Simulation summary

When Ruddlesden-Popper Sr3Ti2O7 with 1 Zr for Ti in 2 formula units (stress-free, space group C2) is calculated with r²SCAN+rVV10 (remark: not checked against measurements), the relative contribution of O orbitals to the VB edge is 0.98 and the Ti weight at the conduction band minimum (CBM) is 0.95.
We ran r²SCAN+rVV10 on the Ruddlesden-Popper phase Sr₃Ti₂O₇ with 1 K-for-Sr and 1 Ta-for-Ti substitutions per 2 formula units (lowest arrangement found, stress-free, space group Amm2) (remark: not checked against measurements) and found that its relative contribution of O orbitals to the VB edge is 0.98, its Ti weight at the conduction band minimum (CBM) is 0.66 and its Ta weight at the conduction band minimum (CBM) is 0.28.
We ran r²SCAN+rVV10 on anatase TiO₂ with 4 Ti replaced by Si in a supercell of 8 formula units (single SQS, zero stress, space group P2221) (remark: not checked against measurements) and found that its relative contribution of O orbitals to the VB edge is 0.97 and its Ti weight at the conduction band minimum (CBM) is 0.98.
When rutile TiO₂ codoped with 1 Al_Ti and 1 F_O per 8 f.u. (lowest-energy configuration found, (101) film coherently strained to MoO₂, space group P1) is calculated with r²SCAN+rVV10 (remark: not checked against measurements; for one orientation of the dopants), the relative contribution of O orbitals to the VB edge is 0.93, the relative contribution of Ti orbitals to the VB edge is 0.06, the Ti weight at the conduction band minimum (CBM) is 0.93 and the O weight at the conduction band minimum (CBM) is 0.07.
We ran r²SCAN+rVV10 on a (110) superlattice of rutile TiO2 and ZrO2 (1 and 1 cation planes in turn, stress-free, space group Pc) (remark: not checked against measurements) and found that its relative contribution of O orbitals to the VB edge is 0.99, its Ti weight at the conduction band minimum (CBM) is 0.88, its O weight at the conduction band minimum (CBM) is 0.06 and its Zr weight at the conduction band minimum (CBM) is 0.06.
When anatase TiO₂ with 1 Ti replaced by Te in a supercell of 16 formula units (unstressed C2 phase) is calculated with r²SCAN+rVV10 (remark: not checked against measurements; functionals give different space groups), the relative contribution of O orbitals to the VB edge is 0.61, the relative contribution of Te orbitals to the VB edge is 0.23, the relative contribution of Ti orbitals to the VB edge is 0.16 and the Ti weight at the conduction band minimum (CBM) is 0.98.
We ran r²SCAN+rVV10 on a (110) superlattice of rutile TiO2 and SiO2 (1 and 1 cation planes in turn, stress-free, space group Pmm2) (remark: not checked against measurements) and found that its relative contribution of O orbitals to the VB edge is 0.99, its Ti weight at the conduction band minimum (CBM) is 0.79, its O weight at the conduction band minimum (CBM) is 0.16 and its Si weight at the conduction band minimum (CBM) is 0.05.
When a cell of 16 MgO formula units in the NaCl structure with 3 Be substituting for Mg (single SQS, zero stress, space group P1) is calculated with r²SCAN+rVV10 (remark: not checked against measurements), the relative contribution of O orbitals to the VB edge is 0.97, the O weight at the conduction band minimum (CBM) is 0.50, the Mg weight at the conduction band minimum (CBM) is 0.34 and the Be weight at the conduction band minimum (CBM) is 0.16.
We ran r²SCAN+rVV10 on rutile TiO₂ codoped with 1 Al_Ti and 1 F_O per 8 f.u. (lowest-energy configuration found, (101) film coherently strained to SnO₂, space group P1) (remark: not checked against measurements; for one orientation of the dopants) and found that its relative contribution of O orbitals to the VB edge is 0.95, its Ti weight at the conduction band minimum (CBM) is 0.95 and its O weight at the conduction band minimum (CBM) is 0.05.
We ran r²SCAN+rVV10 on RP-phase Sr₅Ti₄O₁₃ ((001) film at -2% biaxial strain, space group Ccce) (remark: not checked against measurements) and found that its relative contribution of O orbitals to the VB edge is 0.96 and its Ti weight at the conduction band minimum (CBM) is 0.95.
We ran r²SCAN+rVV10 on TiO₂ in the rutile structure with Ti partially replaced by Ba and Ta (1 and 2, respectively, in 8 formula units) (most stable configuration found, cell and ions fully relaxed, Cm symmetry) (remark: not checked against measurements; the rutile cell is probably only metastable; the rutile cell is partly reconstructed) and found that its relative contribution of O orbitals to the VB edge is 0.96, its Ti weight at the conduction band minimum (CBM) is 0.84, its Ta weight at the conduction band minimum (CBM) is 0.10 and its O weight at the conduction band minimum (CBM) is 0.06.
When Ruddlesden-Popper Sr2TiO4 with 2 La for Sr and 2 Sc for Ti in 4 formula units (lowest arrangement found, stress-free, space group Pc) is calculated with r²SCAN+rVV10 (remark: not checked against measurements), the relative contribution of O orbitals to the VB edge is 0.93, the Ti weight at the conduction band minimum (CBM) is 0.72, the Sc weight at the conduction band minimum (CBM) is 0.16 and the O weight at the conduction band minimum (CBM) is 0.05.
We ran r²SCAN+rVV10 on perovskite SrHfO3 ((110) film at +2% biaxial strain, space group Pnma) (remark: not checked against measurements) and found that its relative contribution of O orbitals to the VB edge is 0.94, its Hf weight at the conduction band minimum (CBM) is 0.82 and its Sr weight at the conduction band minimum (CBM) is 0.14.
We ran r²SCAN+rVV10 on perovskite SrHfO₃ with 1 Ga_Hf and 1 Nb_Hf substitutions in 8 formula units (lowest-energy configuration found, relaxed to zero stress, space group P1̄) (remark: not checked against measurements) and found that its relative contribution of O orbitals to the VB edge is 0.96, its Nb weight at the conduction band minimum (CBM) is 0.61, its Hf weight at the conduction band minimum (CBM) is 0.22 and its O weight at the conduction band minimum (CBM) is 0.14.
When TiO₂:Sn (rutile, 4 Sn_Ti in 8 f.u.) (single SQS, zero stress, space group Cm) is calculated with r²SCAN+rVV10 (remark: not checked against measurements), the relative contribution of O orbitals to the VB edge is 0.99, the Ti weight at the conduction band minimum (CBM) is 0.83, the Sn weight at the conduction band minimum (CBM) is 0.09 and the O weight at the conduction band minimum (CBM) is 0.08.
We ran r²SCAN+rVV10 on rutile TiO2 ((101) film at +0.5% biaxial strain, space group P1) (remark: not checked against measurements; its symmetry isn't settled) and found that its relative contribution of O orbitals to the VB edge is 0.96 and its Ti weight at the conduction band minimum (CBM) is 0.97.
When anatase TiO2 with 4 Sc for Ti and 2 O vacancies in 8 formula units (lowest arrangement found, stress-free, space group C2/m) is calculated with r²SCAN+rVV10 (remark: not checked against measurements; the anatase cell is partly reconstructed), the relative contribution of O orbitals to the VB edge is 0.96, the Ti weight at the conduction band minimum (CBM) is 0.82, the O weight at the conduction band minimum (CBM) is 0.10 and the Sc weight at the conduction band minimum (CBM) is 0.08.
When a (100) superlattice of rutile TiO2 and HfO2 (2 and 2 cation planes in turn, stress-free, space group Pc) is calculated with r²SCAN+rVV10 (remark: not checked against measurements), the relative contribution of O orbitals to the VB edge is 0.99, the Ti weight at the conduction band minimum (CBM) is 0.91 and the O weight at the conduction band minimum (CBM) is 0.06.
We ran r²SCAN+rVV10 on perovskite SrTiO₃ with 1 Zn_Ti and 2 Nb_Ti substitutions in 8 formula units (most favorable arrangement found, P1 symmetry, no external stress) (remark: not checked against measurements; functionals give different space groups) and found that its relative contribution of O orbitals to the VB edge is 0.72, its relative contribution of Zn orbitals to the VB edge is 0.23, its Ti weight at the conduction band minimum (CBM) is 0.72, its Nb weight at the conduction band minimum (CBM) is 0.20 and its O weight at the conduction band minimum (CBM) is 0.07.
We ran r²SCAN+rVV10 on TiO₂ with a rutile-type crystal structure ((001) film coherently strained to WO₂, space group I4̄) (remark: not checked against measurements) and found that its relative contribution of O orbitals to the VB edge is 0.95, its relative contribution of Ti orbitals to the VB edge is 0.05, its Ti weight at the conduction band minimum (CBM) is 0.94 and its O weight at the conduction band minimum (CBM) is 0.06.
When rutile TiO₂ codoped with 1 Al_Ti and 1 F_O per 8 f.u. (most stable configuration found, (001)-oriented film, 0% in-plane biaxial strain, Cm symmetry) is calculated with r²SCAN+rVV10 (remark: not checked against measurements), the relative contribution of O orbitals to the VB edge is 0.96, the Ti weight at the conduction band minimum (CBM) is 0.93 and the O weight at the conduction band minimum (CBM) is 0.06.
When the perovskite phase of BaTiO₃ (Cm phase under 0% (111) epitaxial strain) is calculated with r²SCAN+rVV10 (remark: not checked against measurements; functionals give different space groups), the relative contribution of O orbitals to the VB edge is 0.99, the Ti weight at the conduction band minimum (CBM) is 0.90 and the O weight at the conduction band minimum (CBM) is 0.09.
We ran r²SCAN+rVV10 on TiO₂:Ge (rutile, 1 Ge_Ti in 8 f.u.) ((101) film coherently strained to IrO₂, space group P1̄) (remark: not checked against measurements) and found that its relative contribution of O orbitals to the VB edge is 0.98, its Ti weight at the conduction band minimum (CBM) is 0.91 and its O weight at the conduction band minimum (CBM) is 0.06.
We ran r²SCAN+rVV10 on the 8-formula-unit CaTiO₃ perovskite supercell with 2 Zr substituted for Ti (single SQS, zero stress, space group P21) (remark: not checked against measurements; functionals give different space groups) and found that its relative contribution of O orbitals to the VB edge is 0.95 and its Ti weight at the conduction band minimum (CBM) is 0.93.